Simulation summary

## the gas-phase ion-pair formation e⁻ + SnCl2(OMe2) → SnCl(OMe2)⁺ + Cl⁻ + e⁻
CCSD(T)//ωB97X-D3(BJ) results
remark: not checked against measurements
thermochemical threshold energy at 0 K: 6.63 eV